First-principles data

| formula | functional | remark | result |
|---|---|---|---|
| Ta(110) (Im-3m)/Sc$_{2}$Te$_{3}$(001) (Fddd) interface | r2SCAN+rVV10 | this method failed a lab check: work of separation | W$_{sep}$ 1.75 J/m2 |
| P21/c LaTaO4(001) on Fd-3m Si(100), fit 4 | r2SCAN+rVV10 | - | W$_{sep}$ 1.40 J/m2; shortest interatomic distance across the interface 1.68 Å; interface dipole barrier -2.04 eV |
| Bi(0001) (R-3m)/C(111) (Fd-3m) interface | r2SCAN+rVV10 | this method failed a lab check: work of separation | W$_{sep}$ 0.837 J/m2 |
| R-3m Ba3P2O8(0001) on P63/mmc MoS2(0001) | r2SCAN+rVV10 | - | W$_{sep}$ 0.333 J/m2; shortest interatomic distance across the interface 3.48 Å; interface dipole barrier -0.426 eV |